Calculated properties

With ωB97M-V/SMD//B3LYP-D4, we obtain for the second transition state in the aqueous oxidation of the Si-Si bond of Si(OH)-Si under the dimer of a nine-atom cage cut from Si(100) and capped with H (a cluster model of silicon) by H2O2 (3 further explicit waters, etchant at 1 mol/L, multistep oxidation; at this point: Si-O forms, Si-Si breaks, O-O breaks and 3 H transfers) a Wiberg bond order (WBO) of the silicon–silicon bond to the leaving group of 0.71, an intrinsic atomic orbital partial charge on the central silicon atom of 0.78 e and an intrinsic atomic orbital (IAO) charge of the departing silicon of 0.12 e.
Calculations on the second transition state in the aqueous oxidation of the Si-Si bond of SiH(OH)-SiH2 in the ring SiH(OH)(SiH2)3 (a cluster model of amorphous silicon) by peracetic acid (3 further explicit waters, etchant at 1 mol/L, multistep oxidation; at this point: Si-O forms, Si-Si breaks and O-O breaks) with ωB97M-V/SMD//B3LYP-D4 yield a Wiberg bond order (WBO) of the silicon–silicon bond to the leaving group of 0.81, an intrinsic atomic orbital partial charge on the central silicon atom of 0.84 e and an intrinsic atomic orbital (IAO) charge of the departing silicon of 0.15 e.
With ωB97M-V/SMD//B3LYP-D4, we obtain for the second transition state in the aqueous cleavage of the Si-Si bond of SiF3-SiH3 (a cluster model of silicon) by HF (3 further explicit waters, etchant at 1 mol/L, associative path; at this point: Si-O forms, Si-Si breaks and H transfer) a Wiberg bond order (WBO) of the silicon–silicon bond to the leaving group of 0.17, an intrinsic atomic orbital partial charge on the central silicon atom of 2.13 e and an intrinsic atomic orbital (IAO) charge of the departing silicon of -0.20 e.
Calculations on the intermediate in the aqueous oxidation of the Si-Si bond of SiH(OH)-SiH2 in the ring SiH(OH)(SiH2)4 (a cluster model of amorphous silicon) by H2O2 (3 further explicit waters, etchant at 1 mol/L, multistep oxidation; at this point: adduct) with ωB97M-V/SMD//B3LYP-D4 yield a Wiberg bond order (WBO) of the silicon–silicon bond to the leaving group of 0.83, an intrinsic atomic orbital partial charge on the central silicon atom of 0.77 e and an intrinsic atomic orbital (IAO) charge of the departing silicon of 0.13 e.